Simulation summary

compound	space group	theory	V/N [Å3/atom]
Sb₃Ga₂P₂As₃	Cm	DFT (PBEsol)	26